Task: estimate the DFT (r2SCAN) result for Ni-site Cu in MgTiNi₄ in F4̄3m, no. 216 (1-in-16 replacement).
Answer: a 6.684 angstrom, doped-site bond distance d_avg, averaged over the 6 nearest neighbours 2.372 angstrom and relative change in volume per atom 0.586 %

Q: What does DFT (r2SCAN) give for NbCuSn in Pnma, no. 62?
A: The a is 6.645 angstrom, the unit-cell edge length b is 3.910 angstrom, the lattice parameter c is 7.893 angstrom, the ρ is 8.912 g/cm^3, the mean nearest-neighbour (NN) spacing is 2.589 angstrom and the min. internuclear distance is 2.486 angstrom.

Q: What does DFT (r2SCAN) give for HfCoSi in Pnma, no. 62?
A: The a is 6.361 angstrom, the unit-cell edge length b is 3.811 angstrom, the lattice parameter c is 7.018 angstrom, the ρ is 10.37 g/cm^3, the mean nearest-neighbour (NN) spacing is 2.442 angstrom and the mean interatomic distance between hafnium and its 16 nearest neighbouring atoms is 2.955 angstrom.

Q: What does DFT (r2SCAN) give for ordered In₀.₈₇₅Al₀.₁₂₅ in Fm3̄m, no. 225?
A: The a is 9.292 angstrom.